Compound, Method, Remark, Result
substitutional defect Ag_Se in an unsupported 2H-WSe2 sheet one monolayer thick, DFT-HSE06, not checked against measurements, formation energy when neutral (from fcc Ag and solid Se) 3.45 eV
substitutional defect Nb_Mo in an unsupported 2H-MoTe2 sheet one monolayer thick, rev-vdW-DF2, not checked against measurements, ΔHf of the neutral defect from bcc Nb and bcc Mo -0.42 eV
Si on W's site in free-standing monolayer 2H-WS2, rev-vdW-DF2, "a lower bound, as the guest's own compounds aren't counted; not checked against measurements", "ΔEf, neutral charge state, W-rich, Si supplied by diamond-cubic Si 4.18 eV; ΔEf, neutral charge state, S-rich, Si supplied by diamond-cubic Si 1.69 eV"
Hf on Mo's site beside a vacancy of S in free-standing monolayer 2H-MoS2, r2SCAN+rVV10, not checked against measurements, "formation energy when neutral (from hcp Hf, bcc Mo and α-S) 2.33 eV"